- Ta2Se5 (C2/m): r2SCAN meta-GGA enthalpy of formation -0.5 eV per atom
- Zn2Th (P6/mmm, no. 191): r2SCAN meta-GGA enthalpy of formation -0.3 eV per atom
- ordered Ir3Li3ZnSn0.5Ge0.5 (Fmm2, no. 42): DFT (PBE) (remark: doubtful: it includes the strain energy of another functional's geometry) enthalpy of formation -0.2 eV per atom
- TaSn3Se5Te3 (Pm): PBE+D3(BJ) enthalpy of formation -0.2 eV per atom
- Ta2CN (Pmma): PET-OMAD-S (machine-learned potential) enthalpy of formation -0.9 eV per atom
- BiCaLi (F-43m, no. 216): MACE-MPA-0 (machine-learned potential) enthalpy of formation -0.7 eV per atom
- Sr3VSbBi2 (Cmce, no. 64): DFT (PBE) enthalpy of formation -0.6 eV per atom
- In2TlKC2 (P-6m2, no. 187): PET-MAD-S 1.6 (machine-learned potential) enthalpy of formation 0.7 eV per atom
- Au4GeSiSb4 (Amm2): DFT (PBE) (remark: doubtful: it includes the strain energy of another functional's geometry) enthalpy of formation 0.1 eV per atom
- HfAlPbLaO6 (F-43m, no. 216): DFT (PBE) enthalpy of formation -2.9 eV per atom
- PdN6H12O4 (C2/m, no. 12): revTPSS (remark: doubtful: it includes the strain energy of another functional's geometry) enthalpy of formation -0.2 eV per atom
- ordered Si0.5Sn0.5 (I-4m2, no. 119): DFT-LDA enthalpy of formation 0.3 eV per atom
- Zn2PBr (R-3m, no. 166): DFT (PBE) enthalpy of formation -0.3 eV per atom
- PbZrBa2O6 (I4/m, no. 87): DFT (PBEsol) enthalpy of formation -2.6 eV per atom
- Sn7Ni2Os (Fmm2, no. 42): DFT (PBE) enthalpy of formation 0.0 eV per atom
- CaNaAsO4 (Pnma, no. 62): DFT (PBE) enthalpy of formation -2.1 eV per atom